Simulation summary

Within r2SCAN+rVV10, an N atom (bonded to 2 C and Al, and to Hf of the surface) of intact adsorbed Al(NMe2)3 on amorphous HfO2 with 6.7 OH per nm² (coverage 0.84 per nm²) (remark: one small patch, and a learned potential made the glass; at best metastable, as a reacted form is lower) is found to have a N-C bond length (min) of 1.48 Å, a longest N–C bond of 1.49 Å, a N-Al bond distance of 1.91 Å, a N–Hf bond length to the surface of 2.45 Å and a height above the topmost non-hydrogen atom of the adsorbate-free surface of -0.6 Å.